Crystal & Space group & System & Theory & Remark & Result & observed \\
\hline
BaGa2Al4 & Cmmm & - & DFT (PBEsol) & without LO-TO splitting & highest phonon wavenumber at q = 0 (without LO–TO splitting) 291 1/cm & - \\
Ti$_{5}$TaAl$_{6}$ & Cmmm & neutral titanium-site vacancy (next to 8 Al and 4 Ti), 36-atom supercell & optB88-vdW & - & mean density of states in a window of roughly ±0.4 eV centred on E$_{F}$ 0.805 states/eV per atom & - \\
Ti$_{5}$ZnGa$_{2}$ (1 0 0) & I4/mmm & thickness t = 6.0 Å & DFT (PBEsol) & - & workfunction 4.02 eV & - \\
Rb2KTa2NbO9 & P3m1 & - & DFT (PBEsol) & - & ΔE$_{f}$ -2.64 eV/atom & - \\
PtTeCl$_{2}$ & P2$_{1}$/m & antimony incorporated on the platinum sublattice, 1 of 8 replaced & HSE06 hybrid DFT & - & theoretical E$_{gap}$ (HOMO-LUMO) 0.770 eV; cell spin magnetic moment 1 μB; highest spin magnetic moment among all atomic sites 0.206 μB & - \\
FeCo$_{5}$ (10$\bar{1}$0) & P$\bar{3}$m1 & thickness t = 13.6 Å & HSE12s & - & theoretical bandgap 0.00 eV & - \\
Li2AgTlCl6 & R3 & Ti substituting for Tl, 1 in 4 & HSE06 hybrid DFT & doubtful: a missing or small moment may come from starting with too little spin, or none & theoretical width of the largest electronic gap close to E$_{F}$ 2.064 eV; theoretical E$_{gap}$ (HOMO-LUMO) 0.000 eV & - \\
Sc$_{3}$InGaN$_{5}$ & R3m & neutral scandium-site vacancy (site 2 of 3), 40-site supercell, all Δμ = 0 relative to the elemental phases & SevenNet-l3i5 (machine-learned potential) & - & E$_{f}$ 7.29 eV & - \\
Fe$_{3}$Pd$_{5}$ & Cmmm & neutral palladium-site vacancy (site 1 of 3), 32-atom cell, Fe-rich growth conditions & PET-OMat-S (machine-learned potential) & - & E$_{f}$ 1.42 eV & - \\
RaSnF6 & R-3 & neutral Li interstitial, 24-atom cell, from the pure elements & r2SCAN meta-GGA & doubtful: the cell isn't fully relaxed & E$_{f}$ -0.49 eV & - \\
CaAuBi & Cmc21 & Mg substituting for Au, 1 in 8 & HSE06 hybrid DFT & - & mean density of states in a window of roughly ±0.4 eV centred on E$_{F}$ 0.225 states/eV per atom & - \\
MgPdGa (10$\bar{1}$0) & P$\bar{6}$2m & thickness t = 14.9 Å & HSEsol & - & mean density of states in a window of roughly ±0.2 eV centred on E$_{F}$ 0.278 states/eV per atom & - \\
TaNb$_{2}$Se$_{6}$H$_{3}$ & Cm & - & rVV10 & - & mean atomic volume 17.4 Å3/atom & - \\
Ti$_{4}$C$_{2}$GeSn (11$\bar{2}$0) & P$\bar{6}$m2 & thickness t = 7.8 Å & r2SCAN meta-GGA & - & mean nearest-neighbour (NN) spacing 2.227 Å; distance between the top and bottom atomic planes of the slab 6.699 Å; shortest interatomic distance 1.998 Å & - \\
TiTaAl (10$\bar{1}$0) & P6$_{3}$/mmc & thickness t = 15.8 Å & r2SCAN meta-GGA & - & workfunction 3.95 eV & - \\
Cd$_{4}$HgZnS$_{6}$ & P3m1 & neutral interstitial cadmium, 36-site supercell, all Δμ = 0 relative to the elemental phases & r2SCAN meta-GGA & - & E$_{f}$ 1.30 eV & - \\
TiAl$_{7}$ & P2/m & zirconium incorporated on the titanium sublattice, 1 of 4 replaced & WC & doubtful: it includes the strain energy of another functional's geometry & substitutional energy -0.05 eV & - \\
CuCdAlS$_{3}$ & Cm & neutral cadmium-site vacancy, 36-site supercell, all Δμ = 0 relative to the elemental phases & DFT-LDA & doubtful: it includes the strain energy of another functional's geometry & E$_{f}$ 2.30 eV & - \\
orthorhombic RuB$_{2}$ & - & platinum incorporated on the ruthenium sublattice, 1 of 8 replaced & r2SCAN meta-GGA & - & lattice constant a 2.885 Å; cell parameter along the b axis 4.674 Å; c-axis lattice parameter 4.048 Å; ⟨d$_{NN}$⟩ (dopant site, 8-fold coordination) 2.241 Å; relative change in volume per atom 1.337 % & - \\
ZnHg$_{3}$Ge$_{2}$Te$_{8}$ & C2 & - & r2SCAN meta-GGA & - & mean atomic volume 32.8 Å3/atom & - \\
PdAuCu$_{3}$ (0 0 1) & C2/c & thickness t = 8.7 Å & DFT (PBEsol) & - & workfunction 5.06 eV & - \\
In$_{2}$SiO$_{5}$ & P$\bar{1}$ & - & HSE06 hybrid DFT & - & theoretical width of the largest electronic gap close to E$_{F}$ 4.128 eV; theoretical E$_{gap}$ (HOMO-LUMO) 4.128 eV & - \\
SrIr$_{2}$CuGa$_{4}$ (11$\bar{2}$0) & R$\bar{3}$m & thickness t = 10.6 Å & HSE06 hybrid DFT & doubtful: it includes the strain energy of another functional's geometry & E$_{surf}$ 1.05 J/m² & - \\
BaLa$_{2}$FeS$_{5}$ & I4/mcm & neutral barium-site vacancy, 36-atom supercell & vdW-DF2 & - & cell spin magnetic moment 18 μB; highest spin magnetic moment among all atomic sites 3.265 μB & - \\
In2GaAlP4 & Pm & neutral P interstitial, 32-atom cell & r2SCAN meta-GGA & - & theoretical width of the largest electronic gap close to E$_{F}$ 1.011 eV; theoretical E$_{gap}$ (HOMO-LUMO) 0.000 eV & undoped Al0.25Ga0.25In0.5P (alloy, F-43m): band gap 2.25 eV (disordered alloy, at direct-indirect crossover composition) \\
trirutile-type NiTa$_{2}$O$_{6}$ (0 0 1) & - & thickness t = 4.5 Å & HSEsol & - & theoretical bandgap 2.16 eV & - \\
Hf$_{2}$Zr$_{3}$Se$_{10}$ & C2/m & - & HSE06+D3 & - & theoretical bandgap 1.04 eV & - \\
Mg$_{2}$NiAg (1 1 0) & Fm$\bar{3}$m & thickness t = 6.7 Å & r2SCAN meta-GGA & - & mean density of states in a window of roughly ±0.2 eV centred on E$_{F}$ 0.490 states/eV per atom & - \\
V$_{2}$IrTe$_{6}$ (0 1 0) & C2/m & thickness t = 4.0 Å & HSE06 hybrid DFT & - & theoretical bandgap 0.00 eV & - \\
Ba$_{2}$FeCu$_{3}$Ga$_{10}$ & Cm & - & DFT (PBEsol) & - & ΔE$_{f}$ -0.30 eV/atom & - \\
TiCoAl (1 0 0) & I4mm & thickness t = 7.0 Å & BEEF-vdW & - & workfunction 4.04 eV & - \\
NiAgCu$_{2}$Al$_{6}$ (0 1 0) & Cm & thickness t = 6.2 Å & optPBE-vdW & doubtful: it includes the strain energy of another functional's geometry & E$_{surf}$ 1.09 J/m² & - \\